amorphous InGaZnO4 of low density (4.75 g/cm³), Zn atom (bonded to 3 O at 1.80 to 1.97 Å), defect-free, quenched sample 6 by HSE06 on r2SCAN geometries (remark: such values missed their lab check; a learned potential made the glass) => QCC C_Q for Zn-67 53.0 MHz
amorphous In-Zn oxide (In:Zn = 1:3), Zn atom (neighbours O at 1.96, 1.99 and 2.01 Å; H at 1.78 Å; nearest metal Zn at 2.80 Å; 1.78 Å from the defect) at an O vacancy holding one H (charge +1; as H on metal; the missing O was bonded to 1 In and 3 Zn; nearest metals In at 1.9 Å, Zn at 2.0 Å, Zn at 2.0 Å, Zn at 2.3 Å and Zn at 3.4 Å) by HSE06 on r2SCAN geometries (remark: such values missed their lab check; a learned potential made the glass; includes a lasting rearrangement of the glass) => QCC C_Q for Zn-67 14.7 MHz, quadrupolar asymmetry parameter ηQ 0.28
amorphous oxide with a metal composition of In:Ga:Zn = 1:1:2, Zn atom (bonded to 4 O; 3.80 Å from the defect) at an O vacancy (charge +2; the missing O was bonded to 1 In and 3 Zn; nearest metals In at 2.1 Å, Zn at 2.3 Å, Zn at 2.5 Å, Zn at 2.8 Å and Ga at 3.4 Å) by LAK on r2SCAN geometries (remark: such values missed their lab check; a learned potential made the glass) => QCC C_Q for Zn-67 21.0 MHz
a-In-Zn-O (cation ratio In:Zn = 2:1), Zn atom (bonded to 4 O; 3.78 Å from the defect) at interstitial H (charge +1; as a hydroxyl; nearest metals In at 2.6 Å, In at 2.6 Å, Zn at 2.7 Å, Zn at 2.8 Å and Zn at 3.0 Å) by HSE06 on r2SCAN geometries (remark: such values missed their lab check; a learned potential made the glass; includes a lasting rearrangement of the glass; the sign means little, as η is near 1) => QCC C_Q for Zn-67 -15.7 MHz
amorphous Ga-Zn oxide (Ga:Zn = 1:5), Zn atom (bonded to 4 O; 3.44 Å from the defect) at interstitial H (charge +1; as a hydroxyl; nearest metals Zn at 2.4 Å, Zn at 2.6 Å, Zn at 2.6 Å, Zn at 3.0 Å and Ga at 3.0 Å) by r²SCAN (remark: such values missed their lab check; a learned potential made the glass) => QCC C_Q for Zn-67 25.5 MHz, quadrupolar asymmetry parameter ηQ 0.04
amorphous In-Ga-Zn oxide (In:Ga:Zn = 3:1:2), Zn atom (bonded to 5 O at 1.93 to 2.26 Å), defect-free, quenched sample 6 by r2SCAN with semicore states (remark: such values missed their lab check; a learned potential made the glass) => QCC C_Q for Zn-67 14.7 MHz
amorphous In-Ga-Zn oxide (In:Ga:Zn = 2:1:1), Zn atom (bonded to 4 O; 3.48 Å from the defect) at an O vacancy (charge 0; the missing O was bonded to 1 In, 1 Ga and 1 Zn; nearest metals Ga at 1.5 Å, In at 1.7 Å, Zn at 2.0 Å, Ga at 3.1 Å and Zn at 3.5 Å) by LAK on r2SCAN geometries (remark: such values missed their lab check; a learned potential made the glass) => QCC C_Q for Zn-67 12.2 MHz
a-Ga-Zn-O (cation ratio Ga:Zn = 1:2), Zn atom (bonded to 3 O; to 4 O without the defect; 2.80 Å from the defect) at an O vacancy holding two H (charge +2; as one H on metal and a hydroxyl; the missing O was bonded to 1 Ga and 3 Zn; nearest metals Ga at 1.9 Å, Zn at 1.9 Å, Zn at 2.1 Å, Zn at 2.8 Å and Zn at 3.3 Å) by HSE06 on r2SCAN geometries (remark: such values missed their lab check; a learned potential made the glass; the sign means little, as η is near 1) => QCC C_Q for Zn-67 -44.0 MHz